| compound | system | functional | remark | result |
|---|---|---|---|---|
| InGaZnO4 quenched into the amorphous state at 270 K ps⁻¹ | O atom (bonded to 2 In, 1 Ga and 1 Zn; 2.77 Å from the defect) at an O vacancy (charge 0; the missing O was bonded to 2 In and 1 Zn; nearest metals Zn at 1.7 Å, In at 1.8 Å, In at 2.3 Å, Ga at 3.2 Å and Ga at 3.2 Å) | HSE06 on r2SCAN geometries | such values missed their lab check; a learned potential made the glass | ¹⁷O quadrupole coupling constant (C_Q) -3.00 MHz |
| amorphous multicomponent oxide with In, Ga and Zn cations in a mole ratio of 4:1:1 | O atom (bonded to 2 In and 1 Ga; 3.07 Å from the defect) at interstitial H (charge -1; as a hydroxyl; nearest metals Ga at 2.4 Å, In at 2.6 Å, In at 2.7 Å, In at 2.8 Å and In at 3.2 Å) | LAK on r2SCAN geometries | such values missed their lab check; a learned potential made the glass; metals trap two of the electrons, and in HSE06 such forms are almost never as stable as charge +1; includes a lasting rearrangement of the glass | ¹⁷O quadrupole coupling constant (C_Q) 5.32 MHz |
| amorphous In-Ga-Zn oxide (In:Ga:Zn = 1:1:4) | O atom (bonded to 2 In and 2 Zn; 3.70 Å from the defect) at interstitial H (charge -1; as a hydroxyl; nearest metals Zn at 2.4 Å, Zn at 2.5 Å, Ga at 2.5 Å, Ga at 2.8 Å and In at 3.2 Å) | LAK on r2SCAN geometries | such values missed their lab check; a learned potential made the glass; it may ionize in a larger cell; metals trap two of the electrons, and in HSE06 such forms are almost never as stable as charge +1; includes a lasting rearrangement of the glass; the sign means little, as η is near 1 | ¹⁷O quadrupole coupling constant (C_Q) -2.24 MHz |
| amorphous multicomponent oxide with In, Ga and Zn cations in a mole ratio of 3:1:2 | O atom (bonded to 2 In and 1 Ga at 1.95 to 2.10 Å), no defects, quench #1 | r2SCAN meta-GGA | such values missed their lab check; a learned potential made the glass | ¹⁷O quadrupole coupling constant (C_Q) 4.84 MHz; ηQ 0.36 |